First-principles data

Th5GeSb4 (I4/m, No. 87) was studied in r2SCAN+rVV10, where its incompressibility equals 87 GPa. Silicon incorporated on the arsenic sublattice in ordered AlSb0.5As0.5 (I-42d, No. 122) was studied in r2SCAN+rVV10, against HSE06's band edges, where its acceptor ionization energy ΔE_A from the valence band edge equals 0.04 eV and its depth of the deepest CTL from the closest band edge equals 0.04 eV.